Computed values

| compound | symmetry | system | method | remark | result |
|---|---|---|---|---|---|
| YBiB2O6 | R-3 | conduction-band electrons | r²SCAN + spin-orbit coupling | - | maximum power factor divided by relaxation time at 300 K 13 ×10¹⁰ W/(m K² s); maximum power factor divided by relaxation time at 600 K 20 ×10¹⁰ W/(m K² s); maximum power factor divided by relaxation time at 900 K 18 ×10¹⁰ W/(m K² s) |
| InGeS3 | P-31m | electrons | HSE06 + spin-orbit coupling | - | max. power factor/τ (Seebeck magnitude ≥ 100 μV/K, T = 900 K) 9.2 ×10¹⁰ W/(m K² s) |
| VAgF6 | C2/m | free holes | HSE06 + spin-orbit coupling | - | maximum power factor divided by relaxation time at 300 K 16 ×10¹⁰ W/(m K² s); maximum power factor divided by relaxation time at 600 K 28 ×10¹⁰ W/(m K² s); maximum power factor divided by relaxation time at 900 K 29 ×10¹⁰ W/(m K² s) |
| ordered In0.75Al0.25N | Cm | conduction-band electrons | r²SCAN + spin-orbit coupling | The undoped crystal's own electrons and holes change the coefficient by 10 μV/K or more up to 10¹⁸ per cm³ at 900 K, and the second set's often at heavier doping and lower temperature too. Those values hang on the gap, and on giving electrons and holes the same relaxation time. r2SCAN usually makes a gap too narrow. HSE06 gives these bands a gap of 1.42 eV | maximum power factor divided by relaxation time at 300 K 1.3 ×10¹⁰ W/(m K² s); maximum power factor divided by relaxation time at 600 K 3.5 ×10¹⁰ W/(m K² s); maximum power factor divided by relaxation time at 900 K 6.4 ×10¹⁰ W/(m K² s) |
| In2BaTe4 | Cccm | conduction-band electrons | r²SCAN + spin-orbit coupling | - | max. power factor/τ (Seebeck magnitude ≥ 100 μV/K, T = 300 K) 2.1 ×10¹⁰ W/(m K² s); max. power factor/τ (Seebeck magnitude ≥ 100 μV/K, T = 600 K) 11 ×10¹⁰ W/(m K² s) |
| AgSrP | P63/mmc | free holes | r²SCAN + spin-orbit coupling | The undoped crystal's own electrons and holes change the coefficient by 10 μV/K or more up to 10¹⁸ per cm³ at 600 K and up to 10¹⁹ at 900 K, and the second set's often at heavier doping and lower temperature too. Those values hang on the gap, and on giving electrons and holes the same relaxation time. r2SCAN usually makes a gap too narrow. HSE06 gives these bands a gap of 0.89 eV | maximum power factor divided by relaxation time at 300 K 5.3 ×10¹⁰ W/(m K² s); maximum power factor divided by relaxation time at 600 K 14 ×10¹⁰ W/(m K² s); maximum power factor divided by relaxation time at 900 K 26 ×10¹⁰ W/(m K² s) |
| SrLa2Se4 | I-42d | electrons | HSE06 + spin-orbit coupling | - | maximum power factor divided by relaxation time at 300 K 15 ×10¹⁰ W/(m K² s); maximum power factor divided by relaxation time at 600 K 39 ×10¹⁰ W/(m K² s); maximum power factor divided by relaxation time at 900 K 58 ×10¹⁰ W/(m K² s) |
| CdO (cadmium monoxide) | P3m1 | conduction-band electrons | HSE06 + spin-orbit coupling | - | maximum power factor divided by relaxation time at 300 K 1.6 ×10¹⁰ W/(m K² s); maximum power factor divided by relaxation time at 600 K 4.4 ×10¹⁰ W/(m K² s); maximum power factor divided by relaxation time at 900 K 8.0 ×10¹⁰ W/(m K² s) |
| Ca2NBr (calcium nitride bromide) | R-3m | conduction-band electrons | r²SCAN + spin-orbit coupling | - | maximum power factor divided by relaxation time at 300 K 12 ×10¹⁰ W/(m K² s); maximum power factor divided by relaxation time at 600 K 32 ×10¹⁰ W/(m K² s); maximum power factor divided by relaxation time at 900 K 55 ×10¹⁰ W/(m K² s) |
| HgCd2SeS2 | Cmc21 | holes | r²SCAN + spin-orbit coupling | The undoped crystal's own electrons and holes change the coefficient by 10 μV/K or more up to 10¹⁸ per cm³ at 900 K, and the second set's often at heavier doping and lower temperature too. Those values hang on the gap, and on giving electrons and holes the same relaxation time. r2SCAN usually makes a gap too narrow. HSE06 gives these bands a gap of 1.34 eV | max. power factor/τ (Seebeck magnitude ≥ 100 μV/K, T = 300 K) 7.3 ×10¹⁰ W/(m K² s) |
| ZnMgCaF6 | P-31c | free holes | HSE06 + spin-orbit coupling | The holes are so heavy that they may hop rather than move in bands, which the calculation assumes | maximum power factor divided by relaxation time at 300 K 7.9 ×10¹⁰ W/(m K² s); maximum power factor divided by relaxation time at 600 K 6.8 ×10¹⁰ W/(m K² s); maximum power factor divided by relaxation time at 900 K 5.5 ×10¹⁰ W/(m K² s) |
| CoAs2 | Pnnm | electrons | HSE06 + spin-orbit coupling | - | maximum power factor divided by relaxation time at 300 K 0.26 ×10¹⁰ W/(m K² s); maximum power factor divided by relaxation time at 600 K 0.93 ×10¹⁰ W/(m K² s); maximum power factor divided by relaxation time at 900 K 2.2 ×10¹⁰ W/(m K² s) |